With HSE06, we obtain for MoTiN (space group P4/nmm) an E_form of -1.1 eV per atom.
Calculations on SnB2O3F2 (space group P31m) with vdW-DF2 yield an E_form of -2.6 eV per atom.